## WSi2, ledge along [1-10] on the (110)-oriented surface, C11b structure, unreconstructed, one layer high, from the vicinal (3 3 -2) surface with terraces 11.7 Å wide, second lowest-energy edge termination in PBEsol at midway chemical potentials, whose least coordinated atom is Si with 5 neighbours, stoichiometric, mean over the W atoms with 8 neighbours within 3.13 Å
DFT-PBEsol results
displacement u⊥ from the bulk lattice site (normal to the vicinal plane, positive outwards): -0.14 Å
average bond length change relative to bulk: -1.5 %
occupied d-band center relative to the Fermi level: -2.41 eV

## TiC (Fm-3m), (311) surface, 15.7 Å slab, relaxed in the 1×1 cell, cut between atomic planes 0.65 Å apart, with C outermost on one side and Ti on the other, on the side cut with Ti outermost, for the outermost Ti atom
DFT-r2SCAN results
remark: may depend on the slab's thickness; r2SCAN probably overstates the clean faces' magnetism
atomic displacement along the outward surface normal from the bulk-truncated position: -0.17 Å
magnitude of the lateral shift from the unrelaxed bulk position: 0.11 Å
Bader charge: 1.33 e
nearest Ti–C separation: 2.011 Å
atomic magnetic moment: 0.37 μ_B

## TiSi2 (Fddd), (010) surface, C54 structure, axes b < a < c, 16.7 Å slab, relaxed in the 1×1 cell, cut between atomic planes 1.20 Å apart, with Ti and Si outermost on both sides, for the outermost Ti atom
DFT-r2SCAN results
atomic displacement along the outward surface normal from the bulk-truncated position: -0.04 Å
magnitude of the lateral shift from the unrelaxed bulk position: 0.00 Å
Bader charge: 1.15 e
nearest Ti–Si separation: 2.444 Å

## W (Im-3m, cubic), ledge along [1-10] on the (110)-oriented surface, vicinal (5 5 -2), 7.9 Å terraces, step height 1 ML, no reconstruction, W site with CN = 7 for r_cut = 3.28 Å
DFT-PBEsol results
displacement u⊥ from the bulk lattice site (normal to the vicinal plane, positive outwards): -0.22 Å
average bond length change relative to bulk: -4.0 %
occupied d-band center relative to the Fermi level: -2.14 eV

## Rh (Fm-3m, cubic), kink in a close-packed, triangular-microfaceted step of type B bounding the (111) terrace, for the rhodium atom having 8 neighbors in a 3.20 Å radius, on the unreconstructed high-index (9 11 5) face with one kink every 6.7 Å and 7.7 Å wide terraces
DFT-PBEsol results
displacement u⊥ from the bulk lattice site (normal to the vicinal plane, positive outwards): -0.09 Å
average bond length change relative to bulk: -1.3 %
occupied d-band center relative to the Fermi level: -2.48 eV

## ZnO (P63mc, hexagonal), (10-10) face, wurtzite-type, 19.6 Å slab model cut between layers spaced 1.87 Å apart, zinc and oxygen in both surface layers, geometry optimized in the (1×1) cell, zinc atom lying 0.81 Å deeper than the outermost atom
DFT-r2SCAN results
atomic displacement along the outward surface normal from the bulk-truncated position: 0.10 Å
magnitude of the lateral shift from the unrelaxed bulk position: 0.02 Å
Bader charge: 1.27 e
nearest Zn–O separation: 1.911 Å

## NiAl (Pm-3m, cubic), ledge along [010] on the (100) surface terminated by the Al layer, stepped (201) surface, terraces 5.7 Å across, non-reconstructed one-layer step, edge termination of second-lowest PBEsol formation energy with chemical potentials halfway between their limits, most undercoordinated atom Al (6 neighbors), Al-enriched by 0.5 atoms per repeat length compared with bulk and terraces, values for the Al with 6 neighbors inside a 2.98 Å radius
DFT-PBEsol results
displacement u⊥ from the bulk lattice site (normal to the vicinal plane, positive outwards): -0.05 Å
average bond length change relative to bulk: 0.8 %

## NiSi2, B step (close-packed, with a triangular microfacet) on the (111) surface, fluorite structure, unreconstructed, terrace ending in a whole Si-Ni-Si layer, one layer high, from the vicinal (110) surface with terraces 4.4 Å wide, third lowest-energy edge termination in PBEsol at midway chemical potentials, whose least coordinated atom is Si with 3 neighbours, with 1 more Si atom per period than the crystal and its terraces would have, for the Si atom with 9 neighbours within 2.80 Å
DFT-PBEsol results
displacement u⊥ from the bulk lattice site (normal to the vicinal plane, positive outwards): 0.10 Å
average bond length change relative to bulk: -0.9 %